At the r2SCAN+rVV10 level, the In-Bi compound In4Bi3 (I-43d) shows a volume of 29.1 Å³ per atom.
According to r2SCAN+rVV10, Hg5Te4Se (R3m) has a bulk modulus of 45 GPa.
According to DFT (r2SCAN), beryllium aluminum fluoride (Be2AlF7) (R-3) has a bulk modulus of 28 GPa.
According to DFT (r2SCAN), KNb(BO3)2 (R-3) has a shear modulus of 36 GPa and a Young's modulus of 89 GPa.